r2SCAN gives In at the fcc Rh Σ5 (310)[001] symmetric tilt GB (Rh substitutional site, 2.3 Å off the boundary plane, 1 solute/0.91 nm²) (remark: this method missed its lab check) a segregation energy from a substitutional site in bulk Rh (negative if bound) of -0.16 eV.